Substitutional B (B_Nb) in the off-centre configuration in NbSi₂ (space group No. 180) was studied in r2SCAN (remark: not checked against measurements; only metastable, as the same atoms are lower as a pair), where its E_f − E_f,min for B sites, Si-rich limit bounded by zero native defect formation energy equals 1.18 eV.